## Ag3Sb [Pmmn]
r²SCAN results
Ag RMS displacement per axis at 0 K: 0.048 angstrom
Sb RMS displacement per axis at 0 K: 0.042 angstrom

## CaV3O7 [Pnma]
r²SCAN+U results
Ca RMS displacement per axis at 0 K: 0.048 angstrom
V RMS displacement per axis at 0 K: 0.038 angstrom
O RMS displacement per axis at 0 K: 0.060 angstrom

## Bi2FeAlO6 [R3]
r²SCAN+U results
Bi RMS displacement per axis at 0 K: 0.032 angstrom
Fe RMS displacement per axis at 0 K: 0.039 angstrom
Al RMS displacement per axis at 0 K: 0.044 angstrom
O RMS displacement per axis at 0 K: 0.057 angstrom

## CdIn2GeN4 [I-42m]
r²SCAN results
Cd RMS displacement per axis at 0 K: 0.038 angstrom
In RMS displacement per axis at 0 K: 0.034 angstrom
Ge RMS displacement per axis at 0 K: 0.034 angstrom
N RMS displacement per axis at 0 K: 0.052 angstrom